Calculated properties

With hybrid DFT (HSE06), we obtain for an Al atom (bonded to 5 O at 1.82 to 2.06 Å; 2.3 Å from the defect's centre; 5.5 Å into the amorphous Al2O3 from the interface) at an O vacancy (charge +2; 4.2 Å into the amorphous Al2O3 from the interface) in a stack of amorphous Al2O3 on amorphous In3GaZn2O8 (remark: one small model of the interface; includes a wider rearrangement of the stack) a q_Al (IAO, ground state) of 1.34 e.